* Cu (space group Fm-3m, cubic), brittle cleavage along a (111) sheet of Ti solutes occupying Cu lattice sites, Ti areal density 4.52 nm⁻², i.e. 1 per 4 in-plane primitive cells, uncharged cell, interlayer spacing 2.06 Å at the cut: PBEsol on rescaled r2SCAN geometries (remark: not checked against measurements; may be of another magnetic state) change in the rigid work of separation per Ti atom (from the pure crystal's) -0.04 eV, peak traction (in rigid separation, estimated at r2SCAN's peak opening) 23.4 GPa, relative change in the peak traction (from the pure crystal's, estimated at r2SCAN's peak opening) -1.2 %